Calculated properties

bare Pd(111) surface, surface Pd atom (bonded to H and 9 Pd; 0.1 Å above the adsorbate-free surface's top heavy atom; one of 2 alike) beside reacted SiH2I2 (split into SiH (on Pd), H (on Pd) and 2 × I (on Pd)), coverage 0.95 × 10¹⁴ cm⁻² | PBEsol ΔSCF on r²SCAN+rVV10 geometries (remark: its lab check passed, but had no case like this; other products may be lower) | Pd 3d5/2 core-level binding energy (CLBE, Fermi-level reference, aligned to one measured peak) 335.00 eV | Pd 3d5/2 BE shift from the substrate signal -0.09 eV